Calculated properties

Within EAM (force field), trigonal PtCuAl3 [P3m1, No. 156] (remark: doubtful: it relaxed to a cell whose proportions differ from the given one's by over 8%; without LO-TO splitting) is found to have a highest-frequency Γ mode without LO–TO splitting of 332 1/cm. Within PBEsol+DMFT, D019 Fe3Ga is found to have a largest lasting magnetic moment of any d shell in the paramagnetic regime of 1.470 μB, a largest unscreened (instantaneous) d-shell local moment of 2.184 μB and a quasiparticle mass enhancement 1/Z of 3.833. Within GGA-PBEsol, orthorhombic Cs2Pt3Te4 [Fmmm, No. 69] is found to have a formation energy from the elements of -0.60 eV per atom. Within vdW-DF, the (101) surface of tetragonal La5Cu4Zn [P4/mmm, No. 123] (3.5 Å film) (remark: doubtful: it includes the strain energy of another functional's geometry) is found to have a surface energy γ of 1.26 J/m^2. Within GGA-PBEsol, Ti4Ru2Fe4Ir2Zn3Ga [Fmm2] is found to have a calculated density of 10.12 g/cm^3, an average nearest-neighbour interatomic distance of 2.553 Å, a lattice constant a of 8.380 Å, a unit cell dimension b of 8.384 Å, a c of 11.85 Å and an average distance between Ga and its 8 nearest neighbours of 2.559 Å. Within PET-OMat-S (machine-learned potential), tetragonal Hf2AgZn2 [P4/mbm, No. 127] is found to have an elastic stiffness constant C44 of 75.73 GPa, a polycrystalline Poisson's ratio ν (Hill average) of 0.275, a longitudinal wave speed c_L in a polycrystal of 4.122 km s⁻¹, an aggregate shear-wave velocity V_S of 2.296 km s⁻¹ and a θ_D from the mean sound velocity of 289.4 K. Within r2SCANh, triclinic Mg2Pb2TeSSe2 [P-1, No. 2] (remark: doubtful: it includes the strain energy of another functional's geometry) is found to have a mixing enthalpy with respect to C2/m MgPbSSe and C2/m MgPbTeSe of 27.09 meV per atom. Within r2SCAN+D4, the (010) surface of LaBrI2 [P21/m] (11.4 Å film) is found to have an ionization potential of 6.21 eV.